Calculated properties

Within DFT-r2SCAN, a neutral La vacancy in LaCu₄P₃ (P4/nmm) (La-rich limit) is found to have a formation energy before relaxation of 4.01 eV and a net moment change of 0.0 μB.
The (102) surface of NdMnPO (P4/nmm) (ending in MnO over P, from the bulk band edges) was studied in DFT-r2SCAN (remark: 4f levels left out), where its ionization energy equals 3.83 eV.
Within r²SCAN with HSE06 band edges, a F vacancy in alpha-AlF₃ (R3̄c) is found to have a zero-phonon line for hole capture in charge state 0 of 7.35 eV, a structural relaxation energy after a defect of charge 0 captures a hole of 2.74 eV, a ⟨ħω⟩ (h⁺ capture, initial q = 0) of 60 meV, a lower bound on the Huang–Rhys factor S for hole capture in charge state 0 of 45.4, a classical NMP hole-capture barrier (initial charge state 0) of 1.94 eV and a vertical emission energy for radiative hole capture by the 0 state of 4.61 eV.
perovskite NaNiF₃(001) (top layer 2 F, then F, from the bulk band edges) was studied in r²SCAN+U, where its ionization energy equals 7.49 eV.
A Co dopant on a Dy site in KDyS₂ (R3̄m) (Δμ at the growth limit of lowest defect ΔH_f) was studied in r²SCAN+rVV10 with HSE06 band edges (remark: further charges may be stable), where its E_form at the VBM (q = +4) equals 1.96 eV, its E_form at the VBM (q = +3) equals 1.06 eV, its E_form at the VBM (q = +2) equals 1.11 eV, its E_form at the VBM (q = +1) equals 1.11 eV, its E_form at the VBM (q = 0) equals 1.79 eV and its E_form at the VBM (q = -1) equals 2.88 eV.
Within r²SCAN with HSE06 band edges, the H interstitial in Al₂(CN₂)₃ (R3̄c) is found to have a zero-phonon line for hole capture in charge state -1 of 2.13 eV, a structural relaxation energy after a defect of charge -1 captures a hole of 1.12 eV, a vertical emission energy for radiative hole capture by the -1 state of 1.01 eV and a FWHM at room temperature of the luminescence from hole capture by a centre of charge -1 of 0.67 eV.
A neutral O vacancy in RuIrO₄ (I4₁md) (Wyckoff position 8b (0, 0.19, 0.75), in the O-rich limit) was studied in DFT-r2SCAN, where its formation energy before relaxation equals 4.20 eV and its net moment change equals 0.4 μB.
A random alloy of Gd2Ti1.25Sn0.75O7 (Fd-3m) was studied in DFT-r2SCAN, where its volume equals 12.4 A^3/atom.
Within DFT-r2SCAN, TaW(110) (P4/nmm) (top layer TaW, then TaW) is found to have a surface relaxation Δz of the outer Ta atoms (relative to the slab center, outward positive) of -0.01 Å and a surface relaxation Δz of the outer W atoms (relative to the slab center, outward positive) of -0.09 Å.
Gd₁₁Y₅O₂₄(110) (C2) (top layer GdO₂, then Y₂O₂, GdO₂, GdO₃, 2 Gd and GdO₃, from the bulk band edges) was studied in DFT-r2SCAN, where its CBM depth below vacuum equals 0.95 eV.
The (010) surface of Ag3SnP7 (P21/m) (ending in Ag over 2 P, from the bulk band edges) was studied in DFT-HSE06, where its ionization energy equals 5.28 eV.
The (10-10) surface of CeZnTl (P63/mmc) (ending in ZnTl over 2 Ce) was studied in DFT-r2SCAN, where its specific surface energy equals 1.30 J/m².
Within DFT-r2SCAN, kravtsovite (PdAg₂S) is found to have a shortest Pd–S bond length of 2.31 Å and a shortest Ag–S bond length of 2.60 Å.
Li₂PoBr₆ (P3̄1m) was studied in r²SCAN+rVV10, where its E_above_hull equals 0.0 meV/atom, its atomization energy per atom equals 2.70 eV per atom, its ρ equals 4.63 g cm⁻³ and its energy of formation including the spin-orbit interaction equals -1.032 eV per atom.
Within DFT-r2SCAN, a self-trapped electron in YPS₄ (I4₁/acd) is found to have an E_ST of 0.21 eV, an E_c − E_t of 1.25 eV and a distortion energy E_dist of 1.04 eV.
F on C's site next to Mg on Si's site in 4H-SiC (P63mc) was studied in DFT-r2SCAN, where its ε(-1/+1) − E_v equals 1.49 eV.